Simulation summary

- surface obtained by adding 13.5 Cl atoms per nm² to pristine Si(100) with tilted dimers in p(2×2) order, one impact of a neutral 25 eV Ar atom, incident along the normal, on a line that passes 1.76 Å from Cl 2.7 Å below the top and 1.50 Å from Si 7.7 Å below the top, slab at 0 K, depths below the host's highest atom, negative above it: r2SCAN molecular dynamics (remark: one trajectory, not a mean) kinetic energy of the projectile (at 1.2 fs) 25.02 eV, kinetic energy of the projectile (at 7.1 fs) 24.95 eV, kinetic energy of the projectile (at 13 fs) 24.52 eV, kinetic energy of the projectile (at 19.1 fs) 23.27 eV, kinetic energy of the projectile (at 25.3 fs) 21.48 eV, kinetic energy of the projectile (at 31.7 fs) 20.60 eV
- SiO2(101) (α-cristobalite) with single silanols at 4.9 nm⁻², one impact of a neutral 25 eV Ar atom, incident along the normal, on a line that passes 0.60 Å from H 0.1 Å above the top and 1.31 Å from O 0.3 Å below the top, slab at 0 K, depths below the host's highest atom, negative above it: r2SCAN molecular dynamics (remark: the total energy wasn't well conserved; one trajectory, not a mean) kinetic energy of the projectile (at 1.2 fs) 25.02 eV, kinetic energy of the projectile (at 7.1 fs) 24.94 eV, kinetic energy of the projectile (at 13 fs) 24.02 eV, kinetic energy of the projectile (at 19 fs) 19.97 eV, kinetic energy of the projectile (at 22 fs) 17.27 eV, kinetic energy of the projectile (at 26 fs) 14.76 eV